{"formula": "TiNi2Ga", "sg": "P4/mmm", "case": "+0.8% biaxial strain in the (001) plane", "xc": "MS1", "calculated bandgap [eV]": 0.0}
{"formula": "Cr4Ge2CN", "sg": "P-3m1", "case": "antiferromagnetic order between adjacent (11-20) planes", "xc": "DFT (r2SCAN)", "average volume per atom [Å³ per atom]": 12}
{"formula": "TiMnIrPd", "sg": "P4_2/mmc", "xc": "DFT (r2SCAN)", "K0 [GPa]": 194}
{"formula": "Sr2Ga2O5", "sg": "Immm", "xc": "DFT-PBEsol", "E_f [eV/atom]": -2.2}